When (001)-oriented polar orthorhombic ZrO₂ (space group Pca2_1) between short-circuited titanium-terminated TiN(111) electrodes (8 cation planes thick, rock-salt TiN strained to fit the film, abrupt single-domain model, polarization counted from cubic fluorite, with 1/2 N added for each outermost cation at its top interface, at the top electrode) is calculated with r2SCAN+rVV10 (remark: this method missed its lab check; a band edge is near the Fermi level in r2SCAN+rVV10, so carriers may spill into the film; includes any change in the interface's bonding), the effective screening length is 0.040 Å.